First-principles data

According to HSE06, monoclinic Sn2Se3S in C2, #5 has a theoretical band-gap energy of 2.15 eV.